Computed values

With hybrid DFT (HSE06), we obtain for Zn_Al near the a-Al2O3/a-In3GaZn2O8 interface (1.3 Å deep in the a-Al2O3 layer measured from interface 1, bonded to 4 O) (remark: one site in one model; a metastable level; includes a wider rearrangement of the stack; involves a charge at which the stack's own anions bond to each other; this method missed its lab check) a trap energy E_T − E_V for the +1/0 transition, with respect to the a-In3GaZn2O8 valence band of 1.38 eV, a CTL (+1/0) depth below the a-In3GaZn2O8 CBM of 0.88 eV, a trap energy E_T − E_V for the +1/0 transition, with respect to the a-Al2O3 valence band of 1.27 eV and a CTL (+1/0) depth below the a-Al2O3 CBM of 4.17 eV.